{"formula": "CdMgSi₂As₂P₂", "sg": "C2", "case": "1/1 superlattice", "xc": "MACE-MPA-0 (machine-learned potential)", "Debye temperature from elastic constants [K]": 317.0}